{"compound": "Hf₃Au₅", "space_group": "P4/mmm", "system": "(110) slab, 7.4 Å thick film", "method": "MACE-MPA-0 (machine-learned potential)", "surface formation energy [J/m^2]": 1.1}
{"compound": "TaGe", "space_group": "P213", "system": "(001) surface, 12.7 Å film", "method": "HSE06", "remark": "doubtful: it includes the strain energy of another functional's geometry", "surface formation energy [J/m^2]": 2.1}
{"compound": "CoNi₃Cu₂", "space_group": "P4mm", "system": "(110) slab, 3.5 Å thick film", "method": "PET-OMat-S (machine-learned potential)", "surface formation energy [J/m^2]": 2.1}
{"compound": "Ir₅Rh", "space_group": "Amm2", "system": "(110) slab, 5.8 Å thick film", "method": "BLYP", "remark": "doubtful: it includes the strain energy of another functional's geometry", "surface formation energy [J/m^2]": 2.0}
{"compound": "SrPtGa₃", "space_group": "Cmcm", "system": "(100) slab, 12.6 Å thick film", "method": "HSE06", "remark": "doubtful: it includes the strain energy of another functional's geometry", "surface formation energy [J/m^2]": 1.2}
{"compound": "RbLiBr₂", "space_group": "P4/nmm", "system": "(100) slab, 10.0 Å thick film", "method": "PBEsol+D3(BJ)", "remark": "doubtful: it includes the strain energy of another functional's geometry", "surface formation energy [J/m^2]": 0.4}
{"compound": "VTi₃C₃N", "space_group": "R3m", "system": "(11-20) slab, 6.0 Å thick film", "method": "r²SCAN", "surface formation energy [J/m^2]": 3.4}
{"compound": "Sr₃AgIn", "space_group": "Cmcm", "system": "(001) slab, 5.6 Å thick film", "method": "PET-MAD-S 1.6 (machine-learned potential)", "surface formation energy [J/m^2]": 0.5}